rhombohedral yttrium oxyfluoride, Sc on the Y site (ScY)
functional: r2SCAN
remark: this charge state isn't settled
nearest-neighbour Sc–O distance, charge state -3: 2.04 angstrom
scandium displacement from the lattice site in the -3 charge state: 0.17 angstrom